Computed values

At the PBEsol level, a (110) film of ScPt2In (about 9 Å thick, with Mg for the outermost In) shows a vacuum work function of 4.04 eV.
At the r2SCAN level, a ScZn2(11-20) slab in P6/mmm, #191 (4.3 Å film) shows a vacuum work function of 3.92 eV.
At the PBEsol level, the (100) surface of FePt2Ni8 in C2/m (12.3 Å film) shows a vacuum work function of 5.01 eV.
At the HSE12s level, a 2D sheet of TaMoSe4 in Pm, #6 (1 layer) shows a vacuum work function of 5.72 eV.
According to PBEsol, a slab cut parallel to the (001) plane of NbRhPt3 (about 8 Å thick ({110} on the underlying tetragonal axes)) has a vacuum work function of 5.06 eV.
At the WC level, a Sc2RhPd(110) slab in P4/mmm, #123 (11.3 Å film) shows a vacuum work function of 3.86 eV.
According to PBEsol+SOC, a slab cut parallel to the (101) plane of EuRu2As2 (about 8 Å thick, with Sb for the outermost As) has a vacuum work function of 4.57 eV.
According to HSE06, a PtAl4Ge(101) slab in P4/mmm, #123 (3.4 Å film) has a vacuum work function of 4.14 eV.
At the LDA level, a MgGa5(100) slab in C2/m, #12 (9.1 Å film) shows a vacuum work function of 4.17 eV.
At the EV93 level, an Au6Ag5Sn(010) slab in C2/m, #12 (8.7 Å film) shows a vacuum work function of 3.79 eV.
According to PBEsol, a Cu2SnTe3(100) slab in Imm2, #44 (6.5 Å film) has a vacuum work function of 4.73 eV.
At the r2SCAN+SOC level, the (110) surface of Y2ZnIn in P4/mmm (10.1 Å film) shows a vacuum work function of 3.71 eV.